Calculated properties

[rev-vdW-DF2] cyclo-C(CHCH)CHCHCHCHCH adsorbed on Ru(10-11): net Bader charge of the adsorbate = -0.80 e, ΔΦ_ads at an area of 0.93 nm² per adsorbate = -0.98 eV, harmonic ν_max of the adsorbate = 3085 1/cm
[rev-vdW-DF2] Mo(CH3C(CH2)(CH3)N)((CH3)3CN) adsorbed on Mo(110) (remark: a ligand is bound by another atom than usual): net Bader charge of the adsorbate = -1.99 e, ΔΦ_ads at an area of 1.75 nm² per adsorbate = -0.99 eV, harmonic ν_max of the adsorbate = 3006 1/cm